Simulation summary

[SG4] Al5PAsSb3 (Imm2): average electron effective mass = 0.37 m0
[DFT (r2SCAN)] Sb4SiSe4S4 (Imm2, No. 44) (remark: doubtful): average electron effective mass = 0.28 m0
[DFT (r2SCAN)] Sr4Zn2SbP3 (Cm): average electron effective mass = 0.64 m0
[DFT (r2SCAN)] Pt2Sn2SSe7 (Cm, No. 8), sheet, 1 layer: average electron effective mass = 0.47 m0
[HSEsol] ZnNi2SrF8 (Cmmm, No. 65): average electron effective mass = 1.73 m0
[LAK] Ba2SrMgSi2 (Pmc21): average electron effective mass = 0.33 m0
[DFT (r2SCAN)] TlNO2 (P3121, No. 152): average electron effective mass = 1.05 m0
[DFT-PBEsol] Al10As8BiP (P-4, No. 81): average electron effective mass = 0.29 m0
[hybrid DFT (HSE06)] CaMg2S3 (P-3m1): average electron effective mass = 0.45 m0
[DFT-PBEsol] CuAlTeS (P-4): average electron effective mass = 0.15 m0
[WC] ZnCa2NAs (P21/m, No. 11) (remark: doubtful): average electron effective mass = 0.70 m0
[DFT (r2SCAN)] Fr2Se3 (Cmc21, No. 36): average electron effective mass = 0.53 m0
[GLLB-SC] CdCl2 (R-3m): average electron effective mass = 0.43 m0
[hybrid DFT (HSE06)] ZnCdSi2As4 (I-4, No. 82): average electron effective mass = 0.10 m0
[DFT (r2SCAN)] In3Al2GaAs3Sb3 (P31m) (remark: doubtful: the gap is so narrow that the bands may be inverted): average electron effective mass = 0.04 m0
[N12-SX] NaIBr3 (P-1, No. 2) (remark: doubtful): average electron effective mass = 0.99 m0
[optB88-vdW] InGa2Te2Se (Cm), sheet, 1 layer: average electron effective mass = 0.31 m0
[DFT (r2SCAN)] VRbCl6 (Imm2, No. 44) (remark: doubtful): average electron effective mass = 2.01 m0
[PBEsol+D3] HgMg3Te3Se (R3m, No. 160): average electron effective mass = 0.13 m0
[r2SCAN+D3(BJ)] PbCs2Cl6 (P-3m1, No. 164): average electron effective mass = 0.79 m0
[mTASK] HfCs2Br2Cl3I (Fmm2, No. 42) (remark: doubtful): average electron effective mass = 2.07 m0
[TASK] Cd3MgSSe3 (Cm, No. 8): average electron effective mass = 0.20 m0
[DFT (r2SCAN)] ZrHfGe2O8 (P-1, No. 2): average electron effective mass = 0.51 m0
[mBEEF] Sn2SrBaF12 (R-3m, No. 166): average electron effective mass = 0.66 m0
[HSE06+D3(BJ)] Hf3PtS8 (P2/m), sheet, 2 layers: average electron effective mass = 0.53 m0
[TASK] Sr2Pb4I5Br7 (Pm): average electron effective mass = 0.65 m0
[GLLB-SC] Cd2Si2SbAs3 (C2, No. 5): average electron effective mass = 0.07 m0
[SCAN+rVV10] CrMgCs2H6 (P-3m1, No. 164): average electron effective mass = 1.62 m0
[DFT-PBEsol] Li6P2Te3Se5 (P1, No. 1): average electron effective mass = 0.64 m0
[DFT-PBEsol] Cu2CdSiS2Se2 (Fmm2): average electron effective mass = 0.13 m0
[DFT-PBEsol] AgYSe2 (P2/m, No. 10): average electron effective mass = 0.42 m0
[DFT-PBEsol] Rb2VF2Cl4 (C2/m) (remark: doubtful): average electron effective mass = 7.54 m0